Simulation summary

We ran r²SCAN on interstitial Ar in Ru2Al3 [I4/mmm] (most stable site, Ar next to 2 Al and 4 Ru, host Al displaced off the lattice sites) and found that its shortest argon-aluminum distance is 2.25 Å, its shortest argon-ruthenium distance is 2.34 Å and its Ar offset from the closest perfect-lattice Al position (a vacancy) is 1.54 Å.